First-principles data

a MoRuAl$_{4}$(010) slab (Cmmm) (8.5 Å thin film) was studied in DFT (PBEsol), where its surface energy per unit area equals 1.1 J/m².

Within hybrid DFT (HSE06), the (111) surface of YbIn3 (Pm-3m) (7.9 Å film) (remark: doubtful: it includes the strain energy of another functional's geometry) is found to have a surface energy per unit area of 0.7 J/m².

Within N12, the (110) surface of IrRhNi2Al4 (P4/mmm) (6.2 Å film) (remark: doubtful: it includes the strain energy of another functional's geometry) is found to have a surface energy per unit area of 2.0 J/m².

a NaCuBrI(11$\bar{2}$0) slab (P3m1) (6.5 Å thin film) was studied in PET-OMAD-S (machine-learned potential), where its surface energy per unit area equals 0.1 J/m².

Within DFT (r2SCAN), the (11-20) surface of Pd2Ni2AgIn5 (P3m1) (8.8 Å film) is found to have a surface energy per unit area of 1.0 J/m².

a Li$_{3}$Tl$_{2}$Br$_{5}$(010) slab (C2/m) (8.3 Å thin film) was studied in HISS (remark: doubtful: it includes the strain energy of another functional's geometry), where its surface energy per unit area equals 0.2 J/m².

Within r2SCAN+SOC, a LaPtAuAl$_{2}$(100) slab (P4/nmm) (8.7 Å thin film) (remark: doubtful: it includes the strain energy of another functional's geometry) is found to have a surface energy per unit area of 1.3 J/m².

an ordered Si$_{1.5}$Ge$_{0.5}$C(010) slab (Cm) (7.8 Å thin film) was studied in DFT (PBEsol), where its surface energy per unit area equals 1.4 J/m².

a BaPdS$_{2}$(110) slab (Cmcm) (17.0 Å thin film) was studied in DFT (PBEsol), where its surface energy per unit area equals 0.4 J/m².

Within DFT (PBEsol), a (100) slab of Y2RuF2 (#139) (5.2 Å film) is found to have a surface energy per unit area of 1.4 J/m².

an ordered Ga$_{0.2}$Al$_{0.8}$N(001) slab (Immm) (7.2 Å thin film) was studied in PET-OMAD-S (machine-learned potential), where its surface energy per unit area equals 3.3 J/m².

a Mn$_{2}$Ni$_{4}$Zn$_{3}$(100) slab (C2/m) (11.2 Å thin film) was studied in PET-OMat-S (machine-learned potential), where its surface energy per unit area equals 1.8 J/m².

The (110) surface of magnesium pyrovanadate (Mg$_{2}$V$_{2}$O$_{7}$) (C2/m) (15.1 Å thin film) was studied in DFT (r2SCAN), where its surface energy per unit area equals 0.7 J/m².

Within AM05, a PdNi$_{2}$Sn$_{4}$(10$\bar{1}$1) slab (R$\bar{3}$m) (10.6 Å thin film) (remark: doubtful: it includes the strain energy of another functional's geometry) is found to have a surface energy per unit area of 1.1 J/m².

a FrCuAs(010) slab (C2/m) (6.2 Å thin film) was studied in r2SCAN+D3(BJ)-ATM+SOC (remark: doubtful: it includes the strain energy of another functional's geometry), where its surface energy per unit area equals 0.5 J/m².

Within PET-MAD-S 1.6+D3(BJ) (machine-learned potential), the (11$\bar{2}$0) surface of copper indium sulfide (CuInS$_{2}$) (R3m) (9.7 Å thin film) is found to have a surface energy per unit area of 0.6 J/m².

a SnGeSSe(100) slab (Pmmn) (8.0 Å thin film) was studied in DFT (LDA) (remark: doubtful: it includes the strain energy of another functional's geometry), where its surface energy per unit area equals 0.5 J/m².

Within hybrid DFT (HSE06), an Y$_{2}$CrMnO$_{6}$(010) slab (P2$_{1}$/c) (5.6 Å thin film) (remark: not the ground state) is found to have a surface energy per unit area of 1.3 J/m².

Within DFT (PBEsol), a MnFe$_{3}$(110) slab (P4/mmm) (7.8 Å thin film) is found to have a surface energy per unit area of 3.1 J/m².

a V$_{3}$Mo(110) slab (Fm$\bar{3}$m) (4.2 Å thin film) was studied in HISS (remark: doubtful: it includes the strain energy of another functional's geometry), where its surface energy per unit area equals 3.0 J/m².

a CsVMo$_{2}$O$_{8}$(10$\bar{1}$0) slab (P$\bar{3}$m1) (9.8 Å thin film) was studied in SevenNet-l3i5 (machine-learned potential), where its surface energy per unit area equals 0.8 J/m².

Within DFT (r2SCAN), a TiAlN$_{2}$(11$\bar{2}$0) slab (R$\bar{3}$m) (5.8 Å thin film) is found to have a surface energy per unit area of 3.0 J/m².

The (001) surface of PdTeI (P42/mmc) (8.4 Å film) was studied in SevenNet-0 (machine-learned potential), where its surface energy per unit area equals 0.0 J/m².

Within DFT (r2SCAN), a TiPt$_{2}$Cu(110) slab (P4/mmm) (6.8 Å thin film) is found to have a surface energy per unit area of 1.6 J/m².